First-principles data

1. polar orthorhombic (Pca21) HfO2 with Sm on 6.25% of the cation sites and compensating vacancies on 1.56% of the O sites, stress-free, one quasi-random Hf30Sm2O63 cell, single domain, axis 1 the long one and 3 along the polarization as counted from fluorite: DFT (LDA) (remark: not checked against measurements) piezoelectric charge constant d33 -3.0 pm/V, piezoelectric charge constant d31 -0.9 pm/V, piezoelectric charge constant d32 -2.1 pm/V, piezoelectric charge constant d15 -1.5 pm/V, piezoelectric charge constant d24 7.6 pm/V, d33,f of a substrate-clamped film along the c axis -4.06 pm/V
2. Al(acac)3 on hydroxylated α-Al2O3(0001) (15.3 bridging OH/nm²), molecular adsorption, coverage 0.73 nm⁻²: HSE06-D3//r²SCAN+rVV10 (remark: not checked against measurements) ΔE_ads (negative means binding) -1.14 eV